Calculated properties

Crystal, System, Functional, Remark, Result
"a-InGaZnO4 (low density, 5.53 g/cc)", "O atom (bonded to 2 Ga and 1 Zn at 1.84 to 2.01 Å), defect-free, quenched sample 5", LAK on r2SCAN geometries, such values missed their lab check; a learned potential made the glass, ¹⁷O quadrupole coupling constant (C_Q) 4.17 MHz
amorphous SiO2 with 4.1 OH per nm², "reaction O-H* + WCl5 → O-WCl4* + HCl at a full inhibitor layer of (dimethylamino)trimethylsilane (bound by SiMe3(NMe2) + H* → SiC3H9* + C2H7N; 2.8 per nm²), less one molecule per cell,, 1.45 nm² cell, gas at 10 Pa", transition-state theory on r2SCAN+rVV10, "not checked against measurements; from a constrained structure, not a true saddle; one patch of a glass that a learned potential made; the slab has a lower form; with estimated vibrations", "log10 of the net rate per site in s⁻¹ at 250 °C, ignoring competing reactions 1.2; log10 of the net rate per site in s⁻¹ at 400 °C, ignoring competing reactions 0.9; log10 of the net rate per site in s⁻¹ at 550 °C, ignoring competing reactions 0.7"